Calculated properties

DFT (PBEsol) run on TiNb5Mo6 in Immm, V_Mo^{0} center (next to 7 Nb and 1 Ti), 24-atom cell, from the pure elements finished: formation energy = 2.99 eV
DFT (PBEsol) run on CoNiSi(1 1 0) slab in Pnma, 4.4 Å film finished: work function = 4.89 eV
hybrid DFT (HSE06) run on MnAu2Ag6 in C2/m finished: computed band gap = 0.00 eV
DFT (r2SCAN) run on Co2AgCu2 in R-3m, Li_Ag center, 1 in 7 finished: density of states within about 0.4 eV of the Fermi level = 0.529 states/eV per atom, spin polarisation near the Fermi level = -50.71 %, net spin moment of the cell = 25.21 μB, largest spin moment on one atom = 1.929 μB
r2SCAN+SOC run on TiTaMoRh(1 1 0) slab in F-43m, 4.4 Å film finished: density of states within about 0.2 eV of the Fermi level = 0.717 states/eV per atom
hybrid DFT (HSE06) run on SrAs3 in C2/m (remark: doubtful: it includes the strain energy of another functional's geometry) finished: formation energy = -0.70 eV/atom
rMS-RPBEl run on Sn2HfSiO6 in R3, two-dimensional crystal, 3 layers (remark: doubtful) finished: ionization potential = 4.51 eV
DFT (r2SCAN) run on YScAgCu(1 1 0) slab in F-43m, 4.8 Å film finished: surface energy = 1.10 J/m2
DFT (PBEsol) run on φ-AgIn2 in I4/mcm, Lu_In center, 1 in 16 finished: substitution energy = -0.86 eV
hybrid DFT (HSE06) run on Nb3Ir in Pm-3n, Ta_Nb center, 1 in 24 (remark: doubtful: it includes the strain energy of another functional's geometry) finished: substitution energy = -0.08 eV
PBEsol+D3(BJ) run on ordered Cd0.5Zn0.5Te in R3m, V_Te^{0} center (site 4 of 8), 48-atom cell, from the pure elements (remark: doubtful: it includes the strain energy of another functional's geometry) finished: formation energy = 2.57 eV
HSE06+D3(BJ) run on Sb4Te2S in R-3m, V_S^{0} center, 28-atom cell, from the pure elements (remark: doubtful: it includes the strain energy of another functional's geometry) finished: formation energy = 2.34 eV
r2SCAN+SOC run on ScZrIn in P63/mmc, Pb substituting for In, 1 in 12 finished: substitution energy = -0.12 eV
DFT (PBEsol) run on BaCu2Te2 in Pnma finished: volume = 24.6 Å³/atom
DFT (r2SCAN) run on Sc2Au4ZnGa(11-20) slab in R-3m, 4.6 Å film finished: density of states within about 0.2 eV of the Fermi level = 0.576 states/eV per atom
BEEF-vdW run on CaMg5Sc4 in P4/mmm finished: density of states within about 0.4 eV of the Fermi level = 1.079 states/eV per atom
DFT (r2SCAN) run on Ga5Al3P2As6 in Pm, V_P^{0} center (next to 2 Al and 2 Ga), 32-atom cell, from the pure elements finished: formation energy = 3.86 eV
hybrid DFT (HSE06) run on HfNi7As2 in I4/mmm, (100) surface, 7.4 Å film finished: work function = 4.48 eV
AM05 run on monoclinic wolframite-type copper(II) tungstate in P2/c (remark: not the ground state; doubtful: the smearing may have much effect on the result) finished: magnetic moment = 0.00 μB/atom
DFT (PBEsol) run on Cu7Zn2 in P-62m finished: lowest optical phonon at the zone centre (negative if imaginary) = 34.33 cm⁻¹
DFT (LDA) run on B4CO4 in I-4, (110) surface, 12.1 Å film (remark: doubtful: it includes the strain energy of another functional's geometry) finished: surface energy = 1.56 J/m2
hybrid DFT (HSE06) run on VCu5Al2 in Pmmm finished: density of states within about 0.4 eV of the Fermi level = 0.164 states/eV per atom, largest spin moment on one atom = 2.352 μB
BEEF-vdW run on MgYPt2, (110) thin film, about 7 Å thick finished: work function = 3.97 eV
HISS run on Fr2SnI4, (100) thin film, about 12 Å thick (on the ordered crystal's own axes), with Br for the outermost I finished: computed smallest direct gap = 2.331 eV